DFT results

According to r2SCAN+U, rhombohedral NiMoF₆ (nickel molybdenum fluoride) (R3̄) has a shortest Mo–F bond length of 1.97 Å and a shortest Ni–F bond length of 2.00 Å.
According to HSE06, tetragonal BaAuTeF (P4/nmm) has a clamped-ion dielectric permittivity ε(∞) of 6.90, a refr. index of 2.63, a Δn of 0.573, a below-gap reflectance of 0.201 and a clamped-ion polarisability of 15.1 Å³ per formula unit.
According to r2SCAN+U, spinel ZnFe2O4 (Fd-3m) has an average on-site harmonic force constant for zinc of 157 N/m, an average on-site harmonic force constant for iron of 247 N/m and an average on-site harmonic force constant for oxygen of 199 N/m.
At the HSE06 + spin-orbit coupling level, conduction electrons in orthorhombic Sr₂ZnZrS₅ (strontium zinc zirconium sulfide) (Cmc2₁) shows a Seebeck coefficient (1e+18 cm⁻³ doping, 300 K) of -501 μV K⁻¹, a Seebeck coefficient (1e+19 cm⁻³ doping, 300 K) of -306 μV K⁻¹, a Seebeck coefficient (1e+20 cm⁻³ doping, 300 K) of -126 μV K⁻¹ and a Seebeck coefficient (1e+21 cm⁻³ doping, 300 K) of -19 μV K⁻¹.